Computed values

The Fe_{Ga}–N_{i} center in alpha-GaN (charge -1, Cs symmetry, local vibrational mode: the 3rd highest of 3, in a phonon gap) was studied in RPBE at r²SCAN's lattice (remark: its lab check passed, but had no case like this), where its wave number within the harmonic approximation equals 459 cm^-1.
the gas-phase dissociative electron attachment e⁻ + LaI2(OH) → LaI(OH)⁻ + I was studied in B2GP-PLYP-D3(BJ)//ωB97X-D3(BJ) (remark: not checked against measurements), where its minimum energy thermochemically required for the reaction at 0 K equals 2.96 eV.
the reaction HCO* → CH* + O* on Mo/N-terminated β-Mo2N(001) was studied in harmonic transition-state theory on RPBE//rev-vdW-DF2, where its base-10 logarithm of the forward reaction rate constant in s⁻¹ at 200 °C equals 2.5, its base-10 logarithm of the forward reaction rate constant in s⁻¹ at 300 °C equals 4.4, its base-10 logarithm of the forward reaction rate constant in s⁻¹ at 400 °C equals 5.8 and its log10 kb (s⁻¹ per site, unit coverages) at 300 °C equals -4.6.
the gas-phase dissociation EtC≡CEt⁺ → CH3CH2CCCH2 + CH3⁺ (parent molecule: 3-hexyne) was studied in ωB97M-V//ωB97X-D3(BJ) (remark: not checked against measurements), where its energy of dissociation at 0 K equals 4.03 eV.
The Sc_{i} defect in diamond cubic Si (charge 0, spin 3/2, about Td symmetry, nucleus: Sc with 10 Si at 2.50 to 2.79 Å, part of the defect and with the most spin) was studied in r²SCAN on HSE06 geometries (remark: not checked against measurements; the ground state is unsure; sensitive to the k-mesh), where its nuclear quadrupole coupling constant of ⁴⁵Sc equals 0.00 MHz.
adsorbed cyclo[C(C(C)(CH2))CHCHC(CH2)CHCH] on the Ru(0001) surface was studied in rev-vdW-DF2, where its shortest C-Ru distance (adsorbate C, surface Ru) equals 1.97 Å and its longest C-C bond length in the adsorbate equals 1.48 Å.
gaseous RhCp(thf) (name: (cyclopentadienyl)(tetrahydrofuran)rhodium) was studied in PBE0-D3(BJ)//ωB97X-D3(BJ) (remark: the singlet is spin-contaminated, so the true gap is probably about twice this), where its Eel(S = 0) − Eel(S = 1) equals 0.26 eV.
The reaction Ga(NMe3)* + 3 F* → Ga vacancy + GaF3(NMe3)(g) at a top Ga atom (originally bonded to 3 F and 2 O) on F-terminated β-Ga2O3(010) (11.6 F/nm²) (simulation cell with a 1.37 nm² cross-section parallel to the surface) was studied in ωB97M-V//r²SCAN+rVV10 (remark: not checked against measurements; the surface is metastable, as it has a lower form), where its energy cost of releasing the etch product from the surface into the gas phase equals 4.83 eV.